Q: What does DFT (r2SCAN) give for La2Rh5InSi2 [P4/mbm]?
A: The 5d orbital population per La atom (occupied states) is 2.2, the La 5d-band center vs. EF (occupied states) is -3.37 eV, the 4f orbital population per La atom (occupied states) is 0.2, the La 4f-band center vs. EF (occupied states) is -2.61 eV, the 4d orbital population per Rh atom (occupied states) is 8.4 and the Rh 4d-band center vs. EF (occupied states) is -2.92 eV.

Task: estimate the r2SCAN+rVV10 result for triclinic (C₆H₁₈N₂)Cl₂ [P1̄].
Answer: 2p orbital population per C atom (occupied states) 3.1, carbon 2p band centre (filled states only, valence band top at zero) -4.83 eV, 1s orbital population per H atom (occupied states) 0.6, hydrogen 1s band centre (filled states only, valence band top at zero) -4.96 eV, 2p orbital population per N atom (occupied states) 3.0 and nitrogen 2p band centre (filled states only, valence band top at zero) -6.36 eV

Q: What does r2SCAN+rVV10 give for monoclinic MnNbTe₄ [P2/m]?
A: The 5p orbital population per Te atom (occupied states) is 4.3 and the Te 5p-band center vs. EF (occupied states) is -2.86 eV.

Q: What does r2SCAN+rVV10 give for orthorhombic C₁₂H₁₄CuN₄O₄ [Fdd2]?
A: The 3d orbital population per Cu atom (occupied states) is 9.3, the copper 3d band centre (filled states only, valence band top at zero) is -2.25 eV, the 2p orbital population per C atom (occupied states) is 2.7, the carbon 2p band centre (filled states only, valence band top at zero) is -5.33 eV, the 2p orbital population per O atom (occupied states) is 4.7 and the oxygen 2p band centre (filled states only, valence band top at zero) is -3.49 eV.

Q: What does DFT (r2SCAN) give for orthorhombic Ba₄Ga₃Si [Pmm2]?
A: The 5p orbital population per Ba atom (occupied states) is 6.0, the Ba 5p-band center vs. EF (occupied states) is -14.09 eV, the 4s orbital population per Ga atom (occupied states) is 1.4, the Ga 4s-band center vs. EF (occupied states) is -5.75 eV, the 4p orbital population per Ga atom (occupied states) is 2.8 and the Ga 4p-band center vs. EF (occupied states) is -1.63 eV.

Task: estimate the r2SCAN+U result for rhombohedral CaCu₃Mn₃RuO₁₂ [R3̄].
Answer: 2p orbital population per O atom (occupied states) 5.0 and O 2p-band center vs. EF (occupied states) -4.32 eV

Task: estimate the r2SCAN+rVV10 result for monoclinic RbTlGeOSe₂ [C2/m].
Answer: 4s orbital population per Ge atom (occupied states) 1.0, germanium 4s band centre (filled states only, valence band top at zero) -8.89 eV, 4p orbital population per Ge atom (occupied states) 1.3, germanium 4p band centre (filled states only, valence band top at zero) -4.26 eV, 2p orbital population per O atom (occupied states) 5.0 and oxygen 2p band centre (filled states only, valence band top at zero) -4.00 eV

Task: estimate the DFT (r2SCAN) result for Mg4NiAg [P4/mmm].
Answer: 3d orbital population per Ni atom (occupied states) 9.1, Ni 3d-band center vs. EF (occupied states) -1.52 eV, 4d orbital population per Ag atom (occupied states) 9.9 and Ag 4d-band center vs. EF (occupied states) -5.51 eV

Q: What does DFT (r2SCAN) give for ZrPtAgIn [F-43m]?
A: The 5s orbital population per In atom (occupied states) is 1.2, the In 5s-band center vs. EF (occupied states) is -6.58 eV, the 5p orbital population per In atom (occupied states) is 2.6 and the In 5p-band center vs. EF (occupied states) is -3.25 eV.

Q: What does DFT (r2SCAN) give for orthorhombic Ba₃H₅I [Cmcm]?
A: The 5p orbital population per Ba atom (occupied states) is 6.0, the barium 5p band centre (filled states only, valence band top at zero) is -12.06 eV, the 1s orbital population per H atom (occupied states) is 1.6, the hydrogen 1s band centre (filled states only, valence band top at zero) is -1.22 eV, the 5p orbital population per I atom (occupied states) is 5.7 and the iodine 5p band centre (filled states only, valence band top at zero) is -2.66 eV.

Task: estimate the DFT (r2SCAN) result for rhombohedral Fr₂BaZn₃F₁₂ [R3̄m].
Answer: 5p orbital population per Ba atom (occupied states) 5.9, Ba 5p-band center vs. EF (occupied states) -9.33 eV, 3d orbital population per Zn atom (occupied states) 9.7, Zn 3d-band center vs. EF (occupied states) -4.35 eV, 2p orbital population per F atom (occupied states) 5.7 and F 2p-band center vs. EF (occupied states) -2.16 eV

Q: What does DFT (r2SCAN) give for Cs2GaP3O10 [P21/c]?
A: The 5p orbital population per Cs atom (occupied states) is 6.0, the cesium 5p band centre (filled states only, valence band top at zero) is -6.05 eV, the 4s orbital population per Ga atom (occupied states) is 0.5, the gallium 4s band centre (filled states only, valence band top at zero) is -7.73 eV, the 4p orbital population per Ga atom (occupied states) is 0.8 and the gallium 4p band centre (filled states only, valence band top at zero) is -5.58 eV.

Task: estimate the DFT (r2SCAN) result for Hf2ZrNiPd3As4 [Pm].
Answer: 5d orbital population per Hf atom (occupied states) 3.0, Hf 5d-band center vs. EF (occupied states) -3.23 eV, 4d orbital population per Zr atom (occupied states) 3.1, Zr 4d-band center vs. EF (occupied states) -3.01 eV, 3d orbital population per Ni atom (occupied states) 8.9 and Ni 3d-band center vs. EF (occupied states) -2.05 eV

Task: estimate the r2SCAN+rVV10 result for monoclinic C₈H₁₆CuF₆N₄O₄ [C2/c].
Answer: 2p orbital population per C atom (occupied states) 2.2, carbon 2p band centre (filled states only, valence band top at zero) -6.89 eV, 2p orbital population per O atom (occupied states) 4.7, oxygen 2p band centre (filled states only, valence band top at zero) -3.96 eV, 2p orbital population per F atom (occupied states) 5.1 and fluorine 2p band centre (filled states only, valence band top at zero) -7.17 eV

Q: What does r2SCAN+rVV10 give for tetragonal LiRuCl₂F₄ [P4̄2₁m]?
A: The 4d orbital population per Ru atom (occupied states) is 5.6, the ruthenium 4d band centre (filled states only, valence band top at zero) is -4.00 eV, the 3p orbital population per Cl atom (occupied states) is 5.1, the chlorine 3p band centre (filled states only, valence band top at zero) is -1.83 eV, the 2p orbital population per F atom (occupied states) is 5.6 and the fluorine 2p band centre (filled states only, valence band top at zero) is -3.47 eV.

Q: What does DFT (r2SCAN) give for rhombohedral Ba₄SrCa₈ [R3̄m]?
A: The 5p orbital population per Ba atom (occupied states) is 6.0 and the Ba 5p-band center vs. EF (occupied states) is -14.45 eV.